## tetragonal ordered Sc<sub>0.5</sub>In<sub>0.5</sub>N (space group #141)
WC results
electron effective mass: 0.21 m_e

## tetragonal Sr<sub>2</sub>TiSnO<sub>6</sub> (space group #87), +2.4% biaxial strain in (001), no Poisson relaxation
PBE results
electron effective mass: 0.56 m_e

## TiO<sub>2</sub>-II (space group #60), +1% uniaxial deformation along [001]
LDA results
remark: doubtful
electron effective mass: 1.84 m_e
expt.: unstrained TiO2 (anatase, I41/amd): electron mass = 1 m_e (single crystal)

## trigonal In<sub>2</sub>GaAl<sub>3</sub>N<sub>6</sub> (space group #156)
PBEsol results
electron effective mass: 0.16 m_e

## rhombohedral InGaO<sub>3</sub> (space group #161), biaxial ε<sub>∥</sub> = -3%, (0001) plane
PBEsol results
electron effective mass: 0.20 m_e

## orthorhombic MgInAlO<sub>4</sub> (space group #74), biaxial ε<sub>∥</sub> = -0.75%, (001) plane
r²SCAN results
electron effective mass: 0.33 m_e

## GeTi2O6 (space group C222)
optB88-vdW results
remark: doubtful
electron effective mass: 1.56 m_e

## monoclinic Li<sub>4</sub>InVO<sub>6</sub> (space group #8)
LAK results
remark: doubtful
electron effective mass: 5.05 m_e

## tetragonal ordered PbHf<sub>0.5</sub>Ti<sub>0.5</sub>O<sub>3</sub> (space group #123)
LDA results
remark: doubtful
electron effective mass: 0.73 m_e

## Ba2ScNbO6 (space group Pmm2)
rSCAN results
electron effective mass: 0.96 m_e

## rhombohedral ordered Sc<sub>0.8</sub>In<sub>0.2</sub>N (space group #166)
optB86b-vdW results
electron effective mass: 0.38 m_e

## monoclinic MnCl<sub>2</sub> (space group #12), -3% biaxial strain in (001), no Poisson relaxation
rev-vdW-DF2 results
remark: doubtful
electron effective mass: 1.90 m_e

## rhombohedral GaBP<sub>2</sub> (space group #160)
LDA results
remark: doubtful: the gap is so narrow that the bands may be inverted
electron effective mass: 0.31 m_e

## ScBN2 (space group Cm)
rev-vdW-DF2 results
electron effective mass: 0.82 m_e

## trigonal GaAl<sub>2</sub>B<sub>3</sub>N<sub>6</sub> (space group #156), sheared by +4.5% between the [11-20] and [1-100] axes
r²SCAN results
remark: doubtful
electron effective mass: 0.68 m_e

## tetragonal CsReO<sub>4</sub> (space group #141)
PBE results
electron effective mass: 2.60 m_e